hybrid DFT (HSE06) gives a neutral Pd vacancy (site 1 of 3) in PdNi2Se2 in C2/m (40-atom cell, from the pure elements) (remark: doubtful: it includes the strain energy of another functional's geometry) a formation enthalpy of 0.74 eV.
AM05 predicts that the neutral Te self-interstitial in Ag5BiTe6 in C2/m (36-atom cell, from the pure elements) (remark: doubtful: it includes the strain energy of another functional's geometry) has a formation enthalpy of 0.12 eV.
DFT (PBEsol) gives neutral H at an interstitial site in AlCuF6 in R-3 (32-atom cell, from the pure elements) a formation enthalpy of -2.03 eV.
MACE-MPA-0 (machine-learned potential) gives a neutral Sn-on-Pt antisite defect in Pt2S2Se4Sn in C2/m (27-atom cell, from the pure elements) (remark: doubtful: it includes the strain energy of another functional's geometry) a formation enthalpy of 0.30 eV.
SevenNet-l3i5 (machine-learned potential) gives a neutral Zn-on-Ga antisite defect in Cu9Ga2Zn in P4/mmm (48-atom cell, from the pure elements) a formation enthalpy of 0.04 eV.
r2SCAN+rVV10 gives a neutral missing S atom (next to 3 Mo) in MoS2Te2Zr in P3m1 (24-atom cell, from the pure elements) a formation enthalpy of 3.62 eV.
SCAN+rVV10 predicts that a neutral Mg vacancy in MgScNi4 in F-43m (24-atom cell, from the pure elements) (remark: doubtful: it includes the strain energy of another functional's geometry) has a formation enthalpy of 2.19 eV.
PET-OMAD-S (machine-learned potential) predicts that neutral H at an interstitial site in Ca4SSb2 in I-42d (28-atom cell, from the pure elements) has a formation enthalpy of 0.24 eV.
SevenNet-0 (machine-learned potential) predicts that a neutral C interstitial in Ti3Mo3Al2 in R32 (32-atom cell, from the pure elements) has a formation enthalpy of 0.28 eV.
DFT (r2SCAN) predicts that a neutral Ni-on-Rh antisite (site 1 of 3) in Rh5Ni2 in I4/mmm (35-atom cell, Ni-rich) (remark: doubtful) has a formation enthalpy of 0.26 eV.
PET-OMAD-S (machine-learned potential) gives a neutral missing C atom (next to 6 Hf) in C5Hf2Nb2V in R-3m (40-atom cell, from the pure elements) a formation enthalpy of 1.71 eV.
optB86b-vdW predicts that a neutral W interstitial in W2S3Se in Pc (48-atom cell, from the pure elements) (remark: doubtful: it includes the strain energy of another functional's geometry) has a formation enthalpy of 5.11 eV.